First-principles data

Al$_9$Nb$_2$Ti in Fmmm, no. 69 by DFT-PBEsol (remark: without LO-TO splitting) → maximum zone-center phonon frequency (no LO-TO splitting) 381 cm^-1
ZnNiIrTi in I$\bar{4}$m2, no. 119 by DFT-HSE06 → theoretical electronic band gap 0.00 eV